Simulation summary

| Compound | System | Functional | Remark | NQCC C_Q for ¹⁷O [MHz] |
|---|---|---|---|---|
| amorphous InGaZnO4 quenched at 3 K/ps | O atom (bonded to 1 In and 2 Zn; to 1 In and 3 Zn without the defect; 3.57 Å from the defect) at interstitial H (charge -1; as a hydroxyl; nearest metals Ga at 2.3 Å, Zn at 2.5 Å, Zn at 2.6 Å, In at 3.0 Å and Zn at 3.1 Å) | LAK on r²SCAN geometries | such values missed their lab check; a learned potential made the glass; it may ionize in a larger cell; metals trap two of the electrons, and in HSE06 such forms are almost never as stable as charge +1 | 2.92 |